DFT results

crystal & space group & system & functional & remark & result \\
\hline
InGaZnO4 in the amorphous state & - & O atom (of a hydroxyl; neighbours Ga at 1.90 Å (which has 4 O), In at 2.17 Å (5 O); H at 0.981 Å; 0.98 Å from the defect) at interstitial H (charge +1; as a hydroxyl; nearest metals Ga at 2.5 Å, Ga at 2.6 Å, In at 2.6 Å, Ga at 2.9 Å and Zn at 3.1 Å), broadened by 1 eV, energy scale aligned to the experimental peak of ZnO & LAK with a full core hole on r²SCAN geometries & such values missed their lab check; a learned potential made the glass & onset of the O K-edge absorption (where the cross-section reaches 0.25 Mb) 533.91 eV; centroid of the O K-edge absorption (over 528 to 548 eV) 539.23 eV; peak energy of the O K-edge absorption (the only peak) 537.0 eV \\
surface reaction Rh(CH2CHCH2)(CO)2_ads → Rh(CH2CHCH)(CO)2_ads + H_ads on RhAl(110), Al/Rh termination & - & - & RPBE//rev-vdW-DF2 & this method puts whole depositions too far uphill & reaction energy (each species adsorbed separately) 0.26 eV \\
gas-phase electron-impact dissociative ionization e + CrO2Cl(NH2) → CrOCl(NH2)⁺ + O + 2e & - & - & r²SCAN-D4//ωB97X-D3(BJ) & not checked against measurements; the double hybrid and the other functionals disagree & thermochemical threshold energy at 0 K 13.94 eV \\
MoP & P-6m2 & r2SCAN structure & HSE06 + Boltzmann transport with a constant relaxation time & the same calculation in r2SCAN missed its lab check on Hall coefficients for a constant mean free path; the mean Hall coefficient's sign depends on the scattering that is assumed & ordinary weak-field Hall coefficient at 295 K (negative if electron-like) (field along a) 1.07 ×10⁻¹⁰ m³/C; ordinary weak-field Hall coefficient at 295 K (negative if electron-like) (field along c) -3.27 ×10⁻¹⁰ m³/C; ordinary weak-field Hall coefficient at 295 K (negative if electron-like) (averaged over directions) -0.377 ×10⁻¹⁰ m³/C \\
La-doped wurtzite GaN with La on 16.7% of cation sites & - & (0001) thin film under +2% biaxial strain, one quasirandom Ga40La8N48 supercell & r²SCAN+rVV10 & - & mean Bader charge of Ga 1.62 e; mean Bader charge of La 1.87 e; mean Bader charge of N -1.66 e \\
w-aluminium nitride & - & Ga_i, at the lowest point of the migration energy curve & r2SCAN & a rival form or path lies close; not checked against measurements & lowest principal value of the elastic dipole (positive if it expands the crystal) (charge +3, Fermi level at the valence band top) 5.3 eV; middle principal value of the elastic dipole (positive if it expands the crystal) (charge +3, Fermi level at the valence band top) 7.5 eV; highest principal value of the elastic dipole (positive if it expands the crystal) (charge +3, Fermi level at the valence band top) 30.8 eV \\
aqueous cleavage of the Si-O bond of SiH2(SiH3)-OH (a cluster model of silicon) by HF2⁻ & - & explicit solvation by 3 further H2O, 1 mol dm⁻³ etchant, by an associative mechanism & ωB97M-V/SMD//B3LYP-D4 & this method missed its lab check & gas-phase electronic part of the Gibbs energy barrier at 25 °C -53.1 kJ/mol; continuum solvation part of the Gibbs energy barrier at 25 °C 44.1 kJ/mol; zero-point part of the Gibbs energy barrier at 25 °C 11.8 kJ/mol; thermal enthalpy part of the Gibbs energy barrier at 25 °C -2.0 kJ/mol; entropic (-TΔS) part of the Gibbs energy barrier at 25 °C 53.9 kJ/mol \\
bare copper(111) & - & HfCl4 adsorbed on a full inhibitor layer of 2,2,6,6-tetramethyl-3,5-heptanedione (enol) (bound by Hthd → C11H19O2* + ½ H2; 1.3 per nm²), slab cell with a surface area of 1.48 nm² & r²SCAN+rVV10 & the inhibitors move aside, over an unknown barrier & shortest distance from the molecule's Cl to the surface's Cu 3.51 Å; height of the precursor's Hf above the undisturbed layer's top heavy atom 0.4 Å; net Bader charge of the adsorbed molecule -0.03 e \\